Formula & Space group & Case & Theory & Result \\
\hline
Ga$_2$Cu$_2$O$_5$ & P4/mmm & - & DFT-r2SCAN & largest atomic magnetic moment 0.53 μ_B; magnetization 0.00 T; ferromagnetic stabilization energy relative to the lowest competing magnetic order -83 meV per magnetic atom \\
Au$_2$P$_7$ & C2/m & treated as non-magnetic & r²SCAN+rVV10 & ρ 5.72 g cm⁻³; atomisation energy per atom 3.68 eV atom⁻¹; density of states at the Fermi level 0.008 per eV per atom \\